Computed values

Task: estimate the r²SCAN result for Sr2MnIrGe2 (P-4m2).
Answer: D<sub>calc</sub> 6.27 g/cm^3, E<sub>compound</sub> − E<sub>competing</sub> phases 68 meV/atom, cohesive energy per atom 4.19 eV atom⁻¹ and total DOS at the Fermi energy 0.30 per eV per atom

Q: What does r²SCAN give for Zn<sub>2</sub>Be<sub>4</sub>Cu<sub>2</sub>Ni<sub>3</sub> (I4/mmm, No. 139) (no spin)?
A: The D<sub>calc</sub> is 7.11 g/cm^3, the cohesive energy per atom is 3.92 eV atom⁻¹ and the total DOS at the Fermi energy is 0.35 per eV per atom.

Q: What does r2SCAN+rVV10 give for ThClF<sub>3</sub> (Pnma, No. 62)?
A: The D<sub>calc</sub> is 6.64 g/cm^3 and the cohesive energy per atom is 6.08 eV atom⁻¹.

Task: estimate the r2SCANh result for NbPbSe<sub>2</sub> (P-6m2, No. 187).
Answer: D<sub>calc</sub> 7.77 g/cm^3

Task: estimate the PBE result for ZnBa (Pm-3m, No. 221).
Answer: D<sub>calc</sub> 4.88 g/cm^3, E<sub>compound</sub> − E<sub>competing</sub> phases -2 meV/atom, cohesive energy per atom 1.67 eV atom⁻¹ and total DOS at the Fermi energy 0.74 per eV per atom

Task: estimate the r²SCAN result for AlLiSi<sub>2</sub>N<sub>4</sub> (I-42m, No. 121).
Answer: D<sub>calc</sub> 3.18 g/cm^3 and cohesive energy per atom 5.52 eV atom⁻¹

When SrCl2 (Fm-3m) is measured, the density is 3.052 g/cm³ (fluorite, 300 K, X-ray) and the cohesive energy is 295.2 kcal/mol, or 4.267 eV per atom.
Task: estimate the r²SCAN result for fluorite-type strontium dichloride.
Answer: D<sub>calc</sub> 3.08 g/cm^3, E<sub>compound</sub> − E<sub>competing</sub> phases -270 meV/atom and cohesive energy per atom 4.32 eV atom⁻¹

Q: What does r2SCAN+rVV10 give for AuLuO<sub>4</sub> (Cmmm, No. 65)?
A: The D<sub>calc</sub> is 9.57 g/cm^3 and the cohesive energy per atom is 4.84 eV atom⁻¹.

When ZnCu (zhanghengite, Pm-3m) is measured, the density is 8.32 g/cm³ (calculated from X-ray cell).
Q: What does r²SCAN give for ZnCu (P4/nmm, No. 129)?
A: The D<sub>calc</sub> is 8.55 g/cm^3, the E<sub>compound</sub> − E<sub>competing</sub> phases is 38 meV/atom, the cohesive energy per atom is 2.74 eV atom⁻¹ and the total DOS at the Fermi energy is 0.28 per eV per atom.

Task: estimate the r²SCAN result for Ni<sub>3</sub>Sc (Pmmn, No. 59).
Answer: D<sub>calc</sub> 7.18 g/cm^3, E<sub>compound</sub> − E<sub>competing</sub> phases 76 meV/atom, cohesive energy per atom 4.82 eV atom⁻¹ and total DOS at the Fermi energy 0.67 per eV per atom

Q: What does r²SCAN give for ZrPbCsF<sub>7</sub> (Cmc2<sub>1</sub>, No. 36)?
A: The D<sub>calc</sub> is 4.95 g/cm^3 and the cohesive energy per atom is 4.98 eV atom⁻¹.

Q: What does r²SCAN give for Na<sub>4</sub>B<sub>2</sub>O<sub>5</sub> (C2/c, No. 15)?
A: The D<sub>calc</sub> is 2.21 g/cm^3 and the cohesive energy per atom is 5.01 eV atom⁻¹.

Q: What does r2SCAN+rVV10 give for ThOI2 (R3m)?
A: The D<sub>calc</sub> is 7.24 g/cm^3, the E<sub>compound</sub> − E<sub>competing</sub> phases is -34 meV/atom and the cohesive energy per atom is 5.55 eV atom⁻¹.

Q: What does r²SCAN give for Co2UGeSi (I4mm)?
A: The D<sub>calc</sub> is 9.86 g/cm^3, the E<sub>compound</sub> − E<sub>competing</sub> phases is 1 meV/atom, the cohesive energy per atom is 5.21 eV atom⁻¹ and the total DOS at the Fermi energy is 0.52 per eV per atom.

Q: What does r2SCAN+rVV10 give for orthorhombic SrY2IrPt (Pmmn) (non-spin-polarized)?
A: The D<sub>calc</sub> is 7.85 g/cm^3, the cohesive energy per atom is 5.67 eV atom⁻¹ and the total DOS at the Fermi energy is 0.595 per eV per atom.

Task: estimate the r2SCAN+rVV10 result for Ni<sub>2</sub>ThGe<sub>2</sub> (I4/mmm, No. 139).
Answer: D<sub>calc</sub> 9.90 g/cm^3, E<sub>compound</sub> − E<sub>competing</sub> phases 23 meV/atom, cohesive energy per atom 5.59 eV atom⁻¹ and total DOS at the Fermi energy 0.49 per eV per atom